Compound & Space group & Case & Functional & Remark & Result \\
\hline
one Fe atom on free-standing graphene with a six-atom hole (one ring) whose 6 rim atoms each carry one F & - & - & r2SCAN+rVV10 & this method missed its lab check; a lower state that displaces an atom of the sheet isn't counted & maximum binding energy over all sites, relative to the free atom (positive = bound) 1.00 eV; energy of the Fe atom at its global minimum site, bulk Fe as reference 3.89 eV; energy of the most strongly bound site measured from the adatom state on the pristine sheet -0.34 eV \\
bare m-HfO$_2$(-111) & - & band of the antisymmetric C-H stretch of CH3 bonded to Si (6 modes per cell) at the reacting site after the step SiMe3(NMe2) → SiMe3* + NMe2*, supercell cross-section 1.3 nm² & DFT-PBEsol & such values missed their lab check in r2SCAN+rVV10; the product may have lower forms & intensity-weighted band centre (harmonic) 3032 1/cm \\
gas-phase reaction AsHCl2 → AsCl2 + H & - & - & a collision-limit estimate on r2SCAN-D4//PBE0-D3(BJ) & not checked against measurements & upper-limit estimate of log10(k$_∞$ / s⁻¹) at T = 200 °C -12.7; upper-limit estimate of log10(k$_∞$ / s⁻¹) at T = 300 °C -7.6; upper-limit estimate of log10(k$_∞$ / s⁻¹) at T = 400 °C -4.0 \\
InP(110) slab, initially bare, with Cl surface coverage of 8.2 atoms per square nanometre & - & reaction 1/2 Cl2(g) → Cl(surface), 1.47 nm^2 surface supercell & HSE06//r2SCAN+rVV10 & r2SCAN+rVV10 missed its lab check on metals; a rebuilt layer, which a real surface needn't reach & integral reaction energy at this coverage, averaged from zero coverage -1.56 eV; average reaction energy from 5.4 per nm² to this coverage -1.24 eV \\
rutile TiO2 with 2 Al for Ti and 1 O vacancy in 8 formula units & - & lowest arrangement found, (110) film clamped to the lattice of SnO2, space group P1, the ideal rutile cell's axes a ≤ b, single domain at 0 K and fixed strain & DFT (LDA) & the same calculation in r2SCAN+rVV10 missed its lab check; the cell is polar, so this may be a frozen ferroelectric's response; undoped rutile TiO2 comes out much too soft & directionally averaged static relative permittivity ε$_r$ 42.3; static out-of-plane permittivity 45.3; static relative permittivity along the a axis 38.6; static κ along the b axis 41.2; zero-frequency relative permittivity for E ∥ c 47.0 \\
cubic diamond (carbon) & - & Mo at a substitutional site (Mo$_{C}$), overall spin moment 2 μB when the defect charge is 0, 1 μB when it is -1 & DFT-HSE06 & - & (0/−) CTL above the VBM 4.04 eV; (0/−) CTL below the CBM 1.26 eV \\
polar orthorhombic (Pca21) ZrO2 with Se on 6.25% of the anion sites & - & fully relaxed Zr$_{32}$O$_{60}$Se$_4$ supercell & DFT (LDA) & not checked against measurements & average ion-clamped dielectric constant ε$_∞$ 6.20 \\
the gas-phase dissociative ionization e⁻ + SnMe3(dmp) → SnMe2(dmp) + CH3⁺ + 2 e⁻ & - & dmp: 3-dimethylaminopropyl & r2SCAN-D4//ωB97X-D3(BJ) & not checked against measurements & thermodynamic energy threshold E$_{thr}$ at 0 K 12.75 eV \\
amorphous Al2O3 with 7.2 OH per nm² & - & Cl atom (bonded to 3 F) of intact adsorbed ClF3, coverage 0.90 per nm² & r2SCAN+rVV10 & one small patch, and a learned potential made the glass; the surface is metastable, as it has a lower form; at best metastable, as a reacted form is lower & Cl-F bond length (min) 1.71 Å; Cl-F bond length (max) 1.91 Å; Δz above the uppermost heavy atom of the adsorbate-free surface 0.0 Å \\
substitutional F at the O site in a-InGaZnO with In:Ga:Zn = 3:1:1 & - & charge -1, as a fluoride ion, with two electrons trapped near it, with F bonded to Zn at 2.04 Å, In at 2.22 Å, Zn at 2.25 Å, In at 2.57 Å & DFT-r2SCAN & a learned potential made the glass; in a larger cell the conduction band may take its electrons & highest harmonic vibrational frequency of the defect atoms (host fixed) 385 1/cm; net atomic charge of that F from Bader analysis -0.82 e \\
the reaction cyclo[CH2CH2CH2CHCHCH]* → chd* + H* on Ru(10-11) & - & chd: 1,3-cyclohexadiene & harmonic transition-state theory on rev-vdW-DF2 & this method missed its lab check on barriers & base-10 logarithm of the forward reaction rate constant in s⁻¹ at 200 °C 13.0; base-10 logarithm of the forward reaction rate constant in s⁻¹ at 300 °C 13.1; base-10 logarithm of the forward reaction rate constant in s⁻¹ at 400 °C 13.1; base-10 logarithm of the per-site reverse rate constant in s⁻¹ at 300 °C and unit coverages 8.0 \\
boron nitride (BN) & F-43m & B-site Sc at the (111) ISF, net charge 0 e & PBEsol on r2SCAN geometries & not checked against measurements & ΔE$_{seg}$ (site adjacent to the fault plane, nearest position, negative = segregation favored) -0.666 eV \\
cluster of 4 W atoms on a WS$_2$ monolayer & - & no reaction with the surface & HSE06+D3(BJ)//r2SCAN+rVV10 & the same calculation in r2SCAN+rVV10 missed its lab check; rests on an intact structure that is metastable against reacting with the surface & energy of the heaped or upright form less the flat-lying form -1.00 eV \\
dissociative electron attachment to gas-phase SnFCl$_3$ yielding F⁻ and SnCl$_3$ & - & - & ωB97M-V//ωB97X-D3(BJ) & not checked against measurements & thermodynamic energy threshold E$_{thr}$ at 0 K 1.26 eV \\
Si (Fd-3m) doped with 1.85 at.% substitutional B (9.2×10²⁰ cm⁻³) & - & neutral dopants on a regular lattice, r2SCAN cell of the dopant-free crystal, SOC off & HSE06 on r2SCAN geometries & this method missed its lab check & m*$_h$,opt 0.372 m0; bare plasma energy 1.85 eV \\
zinc-blende GeSi & F-43m & Sb on Ge's site, ordered model, charge +1, no free-carrier scattering, 1e20 defects/cm³, 300 K, relaxation-time approximation & HSE06 (partly with r2SCAN force constants) + T-matrix and Boltzmann transport & the same calculation in r2SCAN missed its lab check on dopants that give free carriers; the real, disordered material conducts heat much less well & 50% accumulation frequency of the lattice thermal conductivity 1.7 THz; mean free path below which phonons carry 50% of the heat 870 nm \\
the gas-phase ion-pair formation e⁻ + FeBr(CO)2 → FeBr(CO)⁻ + CO⁺ + e⁻ & - & - & B2GP-PLYP-D3(BJ)//ωB97X-D3(BJ) & not checked against measurements; a ground state's spin is unsure; spin-contaminated & thermodynamic energy threshold E$_{thr}$ at 0 K 13.49 eV \\
copper dialuminide (CuAl$_2$) & I4/mcm & Mn substitutional on Al (Mn$_{Al}$) & DFT-r2SCAN & - & Bader charge on Mn 0.30 e; μ(Mn) 3.77 μB; relaxation volume ΔV$_{rel}$ -1.0 Å3; nearest Mn–Cu separation 2.63 Å; nearest Mn–Al separation 2.66 Å \\
amorphous ZrSiO4 & - & reaction Si-O + H2O → Si-OH + H-O of one molecule with one Si-O bond, at one 1.64 Å bond picked for a low transition state, with the attacked Si bonded to 4 O, and the leaving O to 1 Si and 2 Zr at angles of 100° and 137° to the bond & transition-state theory on r2SCAN+rVV10 & not checked against measurements; a learned potential made the glass; other bonds change too; may be several orders of magnitude too high; the search is unsure in glasses with a metal; the highest of 2 saddles; includes the molecule's move from another atom, where it may react more easily; the attacked bond doesn't fully break; no tunnelling or back reaction & log10 rate coefficient (s⁻¹, molecule already at the bond, 25 °C) -5.7 \\
amorphous SiBCN with 8 at.% H (Si$_{28}$B$_{24}$N$_{54}$C$_8$H$_{10}$ model) & - & reaction Si-C + HBr → Si-Br + H-C of one molecule with one Si-C bond, at one 1.89 Å bond picked for a low transition state and as typical, with the attacked Si bonded to 2 N and 2 C, and the leaving C to 1 B and 3 Si at angles of 81°, 103° and 115° to the bond & r2SCAN+rVV10 & the glass is a bond-switching model; this glass's gap and easiest reactions may be those of defects; the molecule splits at another bond first & calculated Γ-point band gap of the product supercell 2.73 eV \\
bare W(110) versus amorphous Si$_3$N$_4$ with 4.3 NH$_2$ and 4.3 NH per nm² & - & initial uptake of tetrakis(dimethylamido)hafnium after the inhibitor trimethoxy(propyl)silane (100 Pa; a full layer wherever it stays), under 10 Pa of precursor & transition-state theory on r2SCAN+rVV10 (no better than guessing on published processes) & this method missed its lab check on sticking probabilities; first steps on ideal surfaces, not a film's selectivity; one patch of a glass that a learned potential made; the slab has a lower form; this approach missed its lab check on selectivity & orders of magnitude by which uptake on W(110) is faster than on Si$_3$N$_4$ at 150 °C -14.8 \\
breakup of free RuCl(CO)$_4$⁺ into the CO⁺ fragment ion and its neutral partner RuCl(CO)$_3$ & - & - & ωB97M-V//ωB97X-D3(BJ) & not checked against measurements & dissociation energy (T = 0 K) 7.58 eV \\
Pca2₁ HfO$_2$ with 6.25% Ti on the cation sites & - & (111) epitaxial film, 0% biaxial strain, alloy modeled by one Hf$_{30}$Ti$_2$O$_{64}$ SQS, polarization reversal of 32 formula units along the lowest path found without constraints & HSE06 on r2SCAN+rVV10 geometries & - & calculated energy gap (at the transition state) 4.53 eV \\
gas-phase ion-pair formation e⁻ + Nb(vinyl)Cl4 → Nb(vinyl)Cl3⁺ (rearranged) + Cl⁻ + e⁻ & - & - & ωB97M-V//ωB97X-D3(BJ) & not checked against measurements & thermodynamic energy threshold E$_{thr}$ at 0 K 6.80 eV \\
IGZO (InGaZnO$_4$) & P2/m & Ir substitutional on Ga (Ir$_{Ga}$), ordered cations, spin moment of 1 μB in the +3 charge state and 0 μB in the +2 charge state & HISS & such values missed their lab check & vertical emission energy for radiative capture of an electron by the defect in charge state +3 2.75 eV; vertical excitation energy from the VBM to the defect level, initial charge state +3 1.30 eV \\
CH$_3$NCH$_2$_ads → CH$_2$NCH$_2$_ads + H_ads on silicon-terminated tetragonal WSi$_2$(112) & - & - & harmonic transition-state theory on rev-vdW-DF2 & this method missed its lab check on barriers & base-10 logarithm of the per-site reverse rate constant in s⁻¹ at 300 °C and unit coverages 2.7; log10 of the probability of reaction per surface impingement from the gas at 300 °C 0.0 \\
reaction AgCl(CO)(g) → Ag(CO)(g) + Cl(g) & - & - & B2GP-PLYP-D3(BJ)//ωB97X-D3(BJ) & not checked against measurements & bond dissociation energy D_0 4.19 eV \\
titanium aluminide (TiAl) & P4/mmm & freestanding [110]-oriented nanowire, 0.47 nm in diameter,, indices of the four-atom cell, 3 atoms per repeat, as Al2Ti & PBEsol on rescaled r2SCAN geometries & this method missed its lab check on elements' work functions; the relaxation wasn't fully converged & WF 3.85 eV \\
B at the Σ11 (113)[1-10] symmetric tilt grain boundary in fcc Cu & - & one solute atom per 0.85 nm² & DFT-PBEsol & the same calculation in r2SCAN missed its lab check & lowest segregation energy, referenced to an interstitial site in bulk Cu (negative values favour segregation) -1.23 eV \\
amorphous In-Ga-Zn-O (In:Ga:Zn = 1:1:2) & - & Ga atom (neighbours O at 1.87, 1.95, 1.95 and 1.98 Å; H at 1.72 Å; nearest metal Zn at 2.90 Å; 1.72 Å from the defect) at interstitial H (charge -1; as H on metal; nearest metals Ga at 1.7 Å, In at 1.9 Å, Zn at 2.7 Å, In at 3.1 Å and Zn at 3.2 Å) & LAK ΔSCF on r2SCAN geometries & not checked against measurements; a learned potential made the glass; usually not the lowest form at this charge; without the cell's charged background, about 0.2 eV higher per unit of positive charge & Ga 2p core-level shift (CLS) from the mean Ga binding energy in the pristine film 0.03 eV \\
CHC(O)CHC(C)O adsorbed on Mo(111) & - & - & rev-vdW-DF2 & - & d$_{min}$(C–Mo), adsorbate C to surface Mo 2.12 Å; d$_{min}$(O–Mo), adsorbate O to surface Mo 1.98 Å; longest C-C bond length in the adsorbate 1.49 Å; d$_{max}$(C-O) within the adsorbate 1.38 Å; d$_{max}$(C-H) within the adsorbate 1.12 Å \\
dissociative electron attachment to gas-phase NF$_2$Br yielding Br⁻ and NF$_2$ & - & - & r2SCAN-D4//ωB97X-D3(BJ) & not checked against measurements & thermodynamic energy threshold E$_{thr}$ at 0 K -2.30 eV \\